compound	symmetry	functional	electronic part of the relative permittivity at the r²SCAN level
NaCd4P3	R-3m	r²SCAN	11.61
Ba3SeF4	R-3m	r²SCAN	2.98
AgBaTeF	P4/nmm	r²SCAN	5.74
K2Se3	Cmc21	r²SCAN	5.39
ScLuLi2O4	P2/c	r²SCAN	3.77
Ca2TlRbF6	Fm-3m	r²SCAN	2.44
NaPF6	R-3	r²SCAN	1.74
LiRbSi2O5	Cc	r²SCAN	2.10
MgLi2SiO4	Pc	r²SCAN	2.58
BeK4P2	R-3m	r²SCAN	3.99
LuBiB2O6	R-3	r²SCAN	3.89
braggite (Pt3PdS4)	-	r²SCAN	16.11
PdAcYSe2S	Cmcm	r²SCAN	9.29
ordered RbAlSe1.5S0.5	Cm	r²SCAN	3.60
CuLi5O3	Cmme	r²SCAN	3.62
MgIn2Se4	R-3m	r²SCAN	6.33